Calculated properties

Formula	Case	Method	Remark	Marcus capture barrier (electron capture at charge 0) [eV]
A-type lanthanum(III) oxide	Hf$_\text{La}$ center, spin magnetic moments of 1 and 0 μB in charge states 0 and -1, respectively, metastable in charge state 0	DFT-r2SCAN	one charge is never the lowest (negative U); from an extrapolated curve; such barriers missed their lab check, and real ones can be far lower	0.09